DFT results

Formula  Symmetry  Case  Theory  Result  measured
titanium bismuth aluminum oxide (TiBi2AlO6)  R-3  (11-20) surface plane, 8.3 Å thick film  DFT-PBEsol  density of states within about 0.2 eV of the Fermi level 0.161 states/eV per atom  -
orthorhombic perovskite scandium orthoaluminate  -  (001) surface plane, 9.8 Å thick film  DFT-PBEsol  electron affinity 2.8 eV  -
niobium tantalum carbide (NbTaC)  P3m1  (11-20) surface plane, 4.7 Å thick film  DFT-PBE  mean distance to the nearest neighbour 2.105 Å; distance between the film's outermost nuclei 2.998 Å; shortest distance between two atoms 2.071 Å  -
Co-Al compound CoAl3  R-3m  (11-20) surface plane, 7.0 Å thick film  DFT-PBEsol  work function 4.2 eV  -
L12 FePd3  Pm-3m  -  DFT-r2SCAN  density of states within about 0.4 eV of the Fermi level 0.753 states/eV per atom; spin polarisation near the Fermi level -45.61 %; largest spin moment on one atom 3.505 μB  ordered moment 2.7 μB (Cu3Au type, for Fe)
YCl (yttrium monochloride)  R-3m  sheet, 1-layer  rev-vdW-DF2  density of states within about 0.2 eV of the Fermi level 1.623 states/eV per atom  -
TaNbW2Se6S2  Pm  -  PBE+D3(BJ)  calculated band gap 0.0 eV  -
Co3AlFe2  P-3m1  -  DFT-PBEsol  volume 11 Å³ per atom  -